DFT results

compound	space group	case	functional	remark	result
TiSi2	Fddd	free-standing 0.64 nm thick (001) film, with a the shortest axis and c the longest, 3 atomic layers, with 5.1 Cl atoms/nm² adsorbed in an ordered layer on the top face, 300 K, current along [1-10]	RPBE on rescaled r2SCAN geometries	not checked against measurements	ballistic conductance per width 5.17 G₀/nm; ballistic conductance per cross-sectional area 0.621 ×10¹⁵ S/m²; ratio to the bulk's ballistic conductance per area 1.01; ratio to the bulk's conductivity (at the same constant relaxation time) 0.466; ratio to the clean film's ballistic conductance (along the same crystal direction) 1.18
Mo	Im-3m	free-standing 0.91 nm thick (111) film, 10-layer slab at 300 K, current in the [10-1] direction	RPBE on rescaled r2SCAN geometries	not checked against measurements	ballistic conductance per width 6.51 G₀/nm; ballistic conductance per cross-sectional area 0.550 ×10¹⁵ S/m²; ratio to the bulk's ballistic conductance per area 0.471; ratio to the bulk's conductivity (at the same constant relaxation time) 0.184
Mo1 P1	P-6m2	free-standing 1.75 nm thick (0001) film, 11 atomic layers, P-terminated on both sides, T = 300 K, transport along [1-100]	r²SCAN	not checked against measurements	ballistic conductance per width 11.3 G₀/nm; ballistic conductance per cross-sectional area 0.501 ×10¹⁵ S/m²; ratio to the bulk's ballistic conductance per area 0.845; ratio to the bulk's conductivity (at the same constant relaxation time) 0.524
MoSi2	I4/mmm	free-standing 1.81 nm thick (110) film, 8 atomic layers, with 5.6 N atoms/nm² adsorbed in an ordered layer on the top face, 300 K, current along [1-10]	RPBE on rescaled r2SCAN geometries	not checked against measurements	ballistic conductance per width 5.33 G₀/nm; ballistic conductance per cross-sectional area 0.226 ×10¹⁵ S/m²; ratio to the bulk's ballistic conductance per area 1.95; ratio to the bulk's conductivity (at the same constant relaxation time) 0.933; ratio to the clean film's ballistic conductance (along the same crystal direction) 0.786
CoSi2	Fm-3m	free-standing 1.84 nm thick (111) film, 18 atomic layers, both faces Si-terminated and cut 0.77 Å above the next Co layer, with 8.2 O atoms/nm² adsorbed in an ordered layer on the top face, 300 K, current along [1-21]	RPBE on rescaled r2SCAN geometries	not checked against measurements	ballistic conductance per width (Fermi level shifted by -0.2 eV) 18.4 G₀/nm; ballistic conductance per width (Fermi level shifted by -0.1 eV) 17.5 G₀/nm; ballistic conductance per width (Fermi level shifted by +0.1 eV) 16.8 G₀/nm; ballistic conductance per width (Fermi level shifted by +0.2 eV) 15.5 G₀/nm
Co	P63/mmc	free-standing 0.74 nm thick (11-20) film, 6-layer slab at 300 K, current in the [1-100] direction	RPBE on rescaled PBEsol geometries	not checked against measurements	ballistic conductance per width 7.70 G₀/nm; ballistic conductance per cross-sectional area 0.791 ×10¹⁵ S/m²; ratio to the bulk's ballistic conductance per area 0.764; ratio to the bulk's conductivity (at the same constant relaxation time) 0.847; share of the ballistic conductance in the majority spin channel 59 %
Al1 Ni1	Pm-3m	free-standing 0.61 nm thick (110) film, 3 layers of atoms, upper face decorated with ordered fluorine adatoms (8.6 nm⁻²), J ∥ [1-10], T = 300 K	r²SCAN	not checked against measurements	ballistic conductance per width (Fermi level shifted by -0.2 eV) 7.15 G₀/nm; ballistic conductance per width (Fermi level shifted by -0.1 eV) 7.19 G₀/nm; ballistic conductance per width (Fermi level shifted by +0.1 eV) 6.69 G₀/nm; ballistic conductance per width (Fermi level shifted by +0.2 eV) 6.52 G₀/nm
Ir	Fm-3m	free-standing 0.77 nm thick (100) film, 4 layers of atoms, upper face decorated with ordered chlorine adatoms (6.7 nm⁻²), J ∥ [001], T = 300 K	r²SCAN	not checked against measurements	ballistic conductance per width (Fermi level shifted by -0.2 eV) 15.8 G₀/nm; ballistic conductance per width (Fermi level shifted by -0.1 eV) 14.9 G₀/nm; ballistic conductance per width (Fermi level shifted by +0.1 eV) 13.9 G₀/nm; ballistic conductance per width (Fermi level shifted by +0.2 eV) 12.8 G₀/nm